Within rev-vdW-DF2//r²SCAN+rVV10, the reaction Si4H10(g) → Si2H5* + Si2H5* (dissociative adsorption) at two bonded surface atoms (bare Si and bare Si) on Si(110) surface with its remaining dangling bonds terminated by H (surface cell area 1.25 nm²) (remark: not checked against measurements) is found to have a reactant adsorption energy (negative if bound) of -0.72 eV and a reaction energy relative to the separated reactants of -2.41 eV.